Simulation summary

gaseous Nb(O)H (name: hydridooxoniobium) was studied in ωB97X-D3(BJ), where its ZPE equals 0.207 eV.
Within LAK + Boltzmann transport with a constant mean free path, KAu4Sn6 [No. 70] (crystal structure from r²SCAN, cell edges a, b, c in order of increasing length) (remark: the same calculation in r2SCAN missed its lab check; so anisotropic that a polycrystal's value can lie far from the mean) is found to have an ordinary Hall coefficient for B ∥ a and ωcτ ≪ 1 at 295 K (RH < 0 for electrons) of 14.8 ×10⁻¹⁰ m³/C, an ordinary RH (B ∥ b, B → 0, 295 K) of 6.15 ×10⁻¹⁰ m³/C, an ordinary part of the weak-field Hall coefficient at 295 K for H//c (RH < 0 if electron-like) of 6.25 ×10⁻¹⁰ m³/C and an orientationally averaged weak-field ordinary Hall coefficient at 295 K of 9.08 ×10⁻¹⁰ m³/C.
An O atom (bonded to 2 In and 2 Zn; 3.23 Å from the defect) at interstitial H (charge +1; as a hydroxyl; nearest metals In at 2.6 Å, In at 2.7 Å, Zn at 2.9 Å, In at 3.2 Å and In at 3.3 Å) in amorphous oxide with a metal composition of In:Ga:Zn = 4:2:3 was studied in HSE06 on r2SCAN geometries (remark: such values missed their lab check; a learned potential made the glass), where its ¹⁷O quadrupole coupling C_Q (eQV_zz/h) equals -2.23 MHz.
The reaction Si-H* + MoO2Cl2 → Si-(MoO2Cl2·H)* on H/4H-SiC(0001) (one H on every first-layer Si) (supercell area 0.98 nm², p_gas = 10 Pa) was studied in transition-state theory on HSE06-D3(BJ)//r2SCAN+rVV10 (remark: r2SCAN+rVV10 missed its lab check on sticking probabilities; on the hexagonally stacked one of this polytype's two terraces; the product can fall back, so it assumes a further step that takes 1 s), where its log10 of the net rate per site in s⁻¹ at 150 °C, ignoring competing reactions equals -7.9, its log10 of the net rate per site in s⁻¹ at 250 °C, ignoring competing reactions equals -6.5, its log10 of the net rate per site in s⁻¹ at 350 °C, ignoring competing reactions equals -5.8 and its log10 of the net rate per site in s⁻¹ at 450 °C, ignoring competing reactions equals -6.6.